Calculations on a (021)-oriented Y2Ir3Si5 surface (space group Ibam) with LDA yield a work function Φ of 4.5 eV. Calculations on a (11-20)-oriented La3Pd4 surface (space group R-3) with PBEsol yield a work function Φ of 3.4 eV. With r²SCAN, we obtain for a (107)-oriented Mn3Si4 surface (space group I4/mmm) a work function Φ of 4.6 eV. Calculations on the (10-11) surface of Fe8Al3 (space group R-3m) with r²SCAN yield a work function Φ of 4.1 eV. Calculations on a (301)-oriented Nb8Rh surface (space group I4/mmm) with r²SCAN yield a work function Φ of 4.4 eV. Calculations on the (21-30) surface of MgPtCd (space group P63/mmc) with r²SCAN yield a work function Φ of 4.0 eV. With r²SCAN, we obtain for the (10-10) surface of ZrMn2 (space group P63/mmc) a work function Φ of 3.8 eV. With PBEsol, we obtain for a (321)-oriented A15 Nb3Pt surface (space group Pm-3n) a work function Φ of 4.0 eV. With r²SCAN, we obtain for a (211)-oriented OsSi surface (space group Pm-3m) a work function Φ of 5.0 eV. Calculations on a (101)-oriented Cu6ZnAl3 surface (space group P2_1/m) with r²SCAN yield a work function Φ of 4.7 eV. Calculations on a (110)-oriented Sc2AgAl surface (space group P4/mmm) with r²SCAN yield a work function Φ of 3.7 eV. Calculations on a (11-3)-oriented TmPt3Si2 surface (space group C2/m) with r²SCAN yield a work function Φ of 4.6 eV. With r²SCAN, we obtain for a (011)-oriented HfZrO surface (space group P2_1/c) a work function Φ of 2.8 eV. Calculations on the (111) surface of UAl2Ge (space group P4/mmm) with r²SCAN yield a work function Φ of 3.9 eV. Calculations on a (150)-oriented SrPdCd4 surface (space group Cmcm) with r²SCAN yield a work function Φ of 3.4 eV. With r²SCAN, we obtain for the (11-20) surface of Fe5Co4Ge (space group R-3m) a work function Φ of 4.8 eV. Calculations on the (10-12) surface of Lu4AlN3 (space group P63/mmc) with r²SCAN+rVV10 yield a work function Φ of 3.1 eV. With r²SCAN+rVV10, we obtain for a (100)-oriented fct CoPt surface a work function Φ of 4.8 eV. Calculations on the (110) surface of Ti5Nb2Mo5 (space group C2/m) with r²SCAN yield a work function Φ of 3.6 eV. With r²SCAN, we obtain for a (332)-oriented Th2Al surface (space group I4/mcm) a work function Φ of 3.5 eV. Calculations on a (122)-oriented Pd4Ag7Au surface (space group P-1) with r²SCAN+rVV10 yield a work function Φ of 4.8 eV. Calculations on a (001)-oriented Sc2Mg2Ni surface (space group I4/mmm) (spin-paired calculation) with r²SCAN+rVV10 yield a work function Φ of 3.3 eV. With r²SCAN, we obtain for a (111)-oriented ZrCu6Si2 surface (space group P4/mmm) a work function Φ of 4.4 eV. Calculations on the (011) surface of ReP3 (space group Pnma) with r²SCAN yield a work function Φ of 5.1 eV.